DFT results

Task: estimate the scalar-relativistic MP2 result for an isolated pair of neutral Cu and Lu atoms (lowest electronic state found, relative to the separate atoms) (remark: not checked against measurements; less sure, as one determinant describes the pair poorly).
Answer: pair potential V(r) at r = 0.8 Å 395.4 eV, pair potential V(r) at r = 0.9 Å 229.4 eV, pair potential V(r) at r = 1 Å 137.7 eV, pair potential V(r) at r = 1.1 Å 83.92 eV, pair potential V(r) at r = 1.2 Å 51.26 eV and pair potential V(r) at r = 1.3 Å 31.29 eV

Q: What does ωB97X-D3(BJ) give for the entrance-channel complex of the gas-phase NiCl2 + Si2H6 → NiHCl + SiH3SiH2Cl exchange reaction (triplet electronic state)?
A: The relative entropy at 298 K and 1 bar (vs. separated reactants) is -143.5 J/(mol K), the bond length d_Ni–Si of the additional bond between the two reacting species is 2.69 Å, the MBO of the extra Ni–Si bond between the two reactants is 0.25, the bond length d_Ni–H of the additional bond between the two reacting species is 1.84 Å, the MBO of the extra Ni–H bond between the two reactants is 0.25 and the overall charge on the first reactant's atoms by Hirshfeld (stockholder) partitioning is -0.26 e.

Task: estimate the ωB97X-D3(BJ) result for gaseous InCl3(NCMe)⁺ (doublet, cation of: (acetonitrile)trichloroindium).
Answer: highest chlorine atomic spin population (Hirshfeld) 0.50 and Hirshfeld spin population on the acetonitrile ligand 0.00

Q: What does DFT (PBEsol) give for Rh self-diffusion along the coincidence interface of Rh(111) with Si-terminated 3C-SiC(111) (4:3 surface unit cells, twist angle 30°, in-plane strain in SiC of 0.7% and 0.7%) (remark: the same calculation in r2SCAN missed its lab check; an idealized interface; may depend on the cell's width)?
A: The rhodium vacancy migration barrier in the [-101] direction is 1.67 eV and the rhodium vacancy migration barrier in the [1-21] direction is 1.67 eV.

Q: What does PBE0-D3(BJ)//ωB97X-D3(BJ) give for the gas-phase dissociative ionization e⁻ + Sb(OMe)2 → Sb(OMe)⁺ + OCH3 + 2 e⁻ (remark: not checked against measurements)?
A: The minimum energy thermochemically required for the reaction at 0 K is 10.45 eV.

Q: What does rev-vdW-DF2//r²SCAN+rVV10 give for the reaction SiH4(g) → SiH3* + H* (dissociative adsorption) at facing atoms of two dimer rows (bare Si and bare Si) on 2×1-reconstructed clean Si(001) (A = 2.36 nm² per surface cell) (remark: not checked against measurements)?
A: The adsorption energy of the reactant before it reacts (negative values mean binding) is -0.39 eV.

Task: estimate the r²SCAN+rVV10 result for F(O) substitutional point defect at the 180° domain wall with (010) wall plane in FE orthorhombic Pca2_1 Hf0.5Zr0.5O2 (DW with tetragonal motif retained and polar layers lined up, [001] layered cation order, net defect charge +1 e, frac. coords (0.25, 0.75, 0.25) in the nonpolar parent, O site (CN 3), 53 Å² of DW per defect).
Answer: minimum F bond length at the lowest-energy domain-wall site 2.13 Å, Bader charge of F at its most stable site at the domain wall -0.82 e, distance from F to its nearest bonded neighbour in the preferred domain 2.16 Å and Bader charge of F in its preferred domain -0.82 e

Task: estimate the PBE0-D3(BJ)/SMD//B3LYP-D4 with no outer waters result for the binding of NH3 to [Bi(NH3)2(H2O)6]³⁺ in water to give [Bi(NH3)3(H2O)3]³⁺ and 3 H2O (remark: the same calculation in ωB97M-V/SMD missed its lab check; the method's mean absolute error on like measurements is 8.8 log units).
Answer: decadic logarithm of the complexation constant at 25 °C 6.5

Task: estimate the rev-vdW-DF2 result for the F_Al defect 4.4 Å beneath the Al/Ir-terminated (110) surface of IrAl.
Answer: height h of F above the top atoms of the bare surface -4.45 Å, off-center displacement of F 0.06 Å, nearest-neighbor F–Ir distance 2.61 Å, nearest-neighbor F–Al distance 2.92 Å, Bader effective charge of F -0.69 e and largest host-lattice atomic displacement u_max 0.13 Å

Task: estimate the HSE06 on r²SCAN geometries result for an O atom (bonded to 4 In; 2.99 Å from the defect) at an O vacancy holding two H (charge 0; as two H on metals; the missing O was bonded to 2 In and 1 Ga; nearest metals Ga at 1.8 Å, In at 2.3 Å, In at 2.4 Å, Ga at 3.2 Å and Ga at 3.4 Å) in low-density amorphous InGaZnO4 (5.24 g/cm³) (remark: such values missed their lab check; a learned potential made the glass).
Answer: ¹⁷O quadrupolar coupling constant C_Q 3.44 MHz

Q: What does PBE0-D3(BJ)/SMD//B3LYP-D4 give for the aqueous cleavage of the Si-O bond of Si(CH2CH2CF3)(OH)2-OSiH3 (a cluster model of a low-k film or a silane's monolayer) by F⁻ (3 additional explicit water molecules, 1 M etchant, associative mechanism) (remark: this method missed its lab check)?
A: The activation free energy at 25 °C (largest rise from the reactants or any earlier minimum) is 68.7 kJ mol⁻¹ and the log₁₀(k_TST/s⁻¹) per bond (25 °C, [etchant] = 1 M) is 0.8.

Task: estimate the DFT (r2SCAN) result for a Zn atom (bonded to 4 O; 2.60 Å from the defect) at interstitial H (charge -1; as H on metal; nearest metals Zn at 1.7 Å, Ga at 1.9 Å, Zn at 2.6 Å, Ga at 2.9 Å and In at 3.0 Å) in In-Ga-Zn oxide (amorphous, 1:2:1 metal atomic ratio) (remark: not checked against measurements; a learned potential made the glass; usually not the lowest form at this charge; includes a lasting rearrangement of the glass; without the cell's charged background, about 0.2 eV higher per unit of positive charge; with the core hole its sign may differ).
Answer: initial-state zinc 1s core-electron binding energy minus its mean value in the film without defects -0.12 eV and ΔEB(Zn 1s, initial state) with respect to the same site in the defect-free cell 0.12 eV

Task: estimate the LAK on r²SCAN geometries result for a Ga atom (bonded to 4 O; 3.12 Å from the defect) at an O vacancy holding one H (charge +1; as H on metal; the missing O was bonded to 2 Ga and 1 Zn; nearest metals Ga at 1.8 Å, Zn at 2.3 Å, Ga at 2.3 Å, Zn at 3.1 Å and Ga at 3.1 Å) in In-Ga-Zn oxide (amorphous, 1:3:6 metal atomic ratio) (remark: such values missed their lab check; a learned potential made the glass).
Answer: ⁷¹Ga quadrupole coupling constant (C_Q) -13.4 MHz

Q: What does detailed balance with unit sticking on optB88-vdW//rev-vdW-DF2 give for AlCl adsorbed on Ru(0001) (remark: the same calculation in rev-vdW-DF2 missed its lab check on binding energies)?
A: The log10 k_des (s⁻¹) at 200 °C is -15.6, the log10 k_des (s⁻¹) at 300 °C is -10.2 and the log10 k_des (s⁻¹) at 400 °C is -6.5.

Task: estimate the LAK on r²SCAN geometries result for a Ga atom (bonded to 4 O at 1.80 to 1.87 Å) (the highest in coupling of 3 such) in amorphous oxide of Ga and Zn in the atomic ratio 1:2 (non-defective cell, melt-quench realization 2) (remark: such values missed their lab check; a learned potential made the glass; the sign means little, as η is near 1).
Answer: ⁷¹Ga quadrupole coupling constant (C_Q) 17.3 MHz

Task: estimate the DFT (r2SCAN) result for Ga solute atom at an Cu lattice site, coherent TB on (111), in Cu (copper) (Fm-3m).
Answer: Bader charge on Ga at the site closest to the fault plane 0.27 e, shortest interatomic distance from Ga at the site adjacent to the fault plane (closest site) 2.545 Å, Bader charge of Ga far from the fault 0.27 e, shortest interatomic distance to Ga at a site far from the fault 2.545 Å and V_rel (far from the fault) 2.9 Å^3

Task: estimate the hybrid DFT (HSE06) result for V_O near the interfaces of SiO2 on polar-terminated GaN (5.8 Å from the Ga-face GaN (0001) interface (interface 1) into the amorphous SiO2, bonded to 2 Si) (remark: one site in one model; a metastable level; includes a wider rearrangement of the stack; not converged with the cell's size; this method missed its lab check).
Answer: +1/0 CTL referenced to the VBM of amorphous SiO2 2.62 eV and EC − Et (+1/0, a-SiO2) 4.85 eV

Q: What does transition-state theory on rev-vdW-DF2//r²SCAN+rVV10 give for the reaction [I]* + Hf(NMe2)4 → NMe2* + [I]Hf(NMe2)3 (Hf(NMe2)4 = tetrakis(dimethylamido)hafnium) at a full inhibitor layer of iodoethane (bound by EtI → C2H5* + I*; 1.7 per nm²), less one molecule per cell, on amorphous HfO2 with 6.7 OH per nm² (1.19 nm² cell, gas at 10 Pa) (remark: not checked against measurements; from a constrained structure, not a true saddle; one patch of a glass that a learned potential made; the constraint may raise the top; with estimated vibrations)?
A: The log k (base 10, k in s⁻¹) for the surface reaction from the adsorbed state at 250 °C is 2.5.

Task: estimate the r²SCAN+rVV10 result for a surface Ru atom (bonded to H, 6 Al and 4 Ru, and to S of the adsorbate; 0.2 Å above the adsorbate-free surface's top heavy atom) beside reacted BuSH (split into C4H9S (on Ru) and H (on Ru)) on clean (110)-oriented RuAl surface (coverage 1.00 × 10¹⁴ cm⁻²) (remark: other products may be lower).
Answer: Ru–H bond length 1.78 Å, length of the shortest ruthenium–aluminum bond 2.61 Å, longest Ru–Al bond length 2.74 Å, shortest Ru–Ru bond 2.95 Å, largest bond length d(Ru–Ru) 3.12 Å and Ru–S bond length to the adsorbate 2.32 Å

Task: estimate the DFT (r2SCAN) result for an In atom (bonded to 5 O; 3.88 Å from the defect) at an O vacancy (charge +2; the missing O was bonded to 2 In, 1 Ga and 1 Zn; nearest metals Zn at 2.1 Å, In at 2.5 Å, In at 2.5 Å, Ga at 2.7 Å and In at 3.5 Å) in amorphous In-Ga-Zn oxide (In:Ga:Zn = 3:1:1) (remark: not checked against measurements; a learned potential made the glass; includes a lasting rearrangement of the glass; without the cell's charged background, about 0.2 eV higher per unit of positive charge; with the core hole its sign may differ).
Answer: initial-state indium 1s core-electron binding energy minus its mean value in the film without defects 0.11 eV and ΔEB(In 1s, initial state) with respect to the same site in the defect-free cell 0.11 eV

Q: What does rev-vdW-DF2 give for the reaction CoCl2* + SiCl3* → CoCl* + SiCl4* on Si-terminated CoSi2(111) (remark: this method missed its lab check; further bonds break past the saddle)?
A: The activation barrier from reactants adsorbed at infinite separation is 1.13 eV.

Task: estimate the r²SCAN+rVV10 result for a single Co adatom on the Mo(110) surface alloy with 25 at.% W in the outermost layer (remark: this method missed its lab check on metal adatoms; functionals disagree on its spin; the added element's arrangement is assumed).
Answer: adsorption energy referenced to the isolated gas-phase atom (negative if bound) -4.349 eV

Q: What does ωB97M-V//ωB97X-D3(BJ) give for the gas-phase dissociation Si(nPr)(OMe)3 → Si(OMe)3 + nPr (remark: not checked against measurements)?
A: The bond cleavage energy at 0 K is 4.07 eV.

Task: estimate the ωB97M-V//ωB97X-D3(BJ) result for the gas-phase dissociative electron attachment e⁻ + AsCl2(NEt2) → AsCl(NEt2) + Cl⁻ (remark: not checked against measurements).
Answer: minimum energy thermochemically required for the reaction at 0 K -0.27 eV